First-principles data

Q: What does DFT-HSE06 give for intermetallic Sc4Rh2CoPd in R-3m (remark: doubtful: a missing or small moment may come from starting with too little spin, or none)?
A: The D(E) averaged from about 0.4 eV below to about 0.4 eV above E_F is 0.455 states/eV per atom.

Task: estimate the mBEEF result for a neutral carbon monovacancy (next to 4 Al) in Al4Ta2C5 (aluminum tantalum carbide) in C2/m (33-site supercell).
Answer: D(E) averaged from about 0.4 eV below to about 0.4 eV above E_F 0.124 states/eV per atom

Task: estimate the DFT-PBEsol result for ZrIrP (zirconium iridium phosphide) in Pnma.
Answer: D(E) averaged from about 0.4 eV below to about 0.4 eV above E_F 0.248 states/eV per atom

Task: estimate the DFT-r2SCAN result for intermetallic MgPt3 in Cmmm.
Answer: D(E) averaged from about 0.4 eV below to about 0.4 eV above E_F 0.631 states/eV per atom

Q: What does DFT (LDA) give for an iron atom occupying an indium lattice site (6-fold site) in intermetallic Pt2In3 in P-3m1 (16.7% Fe substitution)?
A: The D(E) averaged from about 0.4 eV below to about 0.4 eV above E_F is 0.563 states/eV per atom, the spin polarization near the Fermi level is -47.09 %, the net magnetic moment of the simulation cell (spin only) is 3.429 Bohr magnetons and the max. atomic spin moment m_s is 3.020 Bohr magnetons.

Task: estimate the HISS result for a neutral hydrogen interstitial defect in La3Ti4O12 (lanthanum titanium oxide) in Amm2 (38-site supercell).
Answer: D(E) averaged from about 0.4 eV below to about 0.4 eV above E_F 0.207 states/eV per atom

Task: estimate the r2SCAN-L result for Sc6GeSe2S3 in C2/m.
Answer: D(E) averaged from about 0.4 eV below to about 0.4 eV above E_F 0.477 states/eV per atom

Q: What does DFT-r2SCAN give for a palladium atom occupying a vanadium lattice site in spinel Mg2VO4 (1-in-4 replacement)?
A: The D(E) averaged from about 0.4 eV below to about 0.4 eV above E_F is 0.195 states/eV per atom, the spin polarization near the Fermi level is 27.41 %, the net magnetic moment of the simulation cell (spin only) is 4.182 Bohr magnetons and the max. atomic spin moment m_s is 1.525 Bohr magnetons.